compound; space group; method; volume [Å³/atom]
IrKRb2F6; Fm-3m, cubic; rev-vdW-DF2; 18.1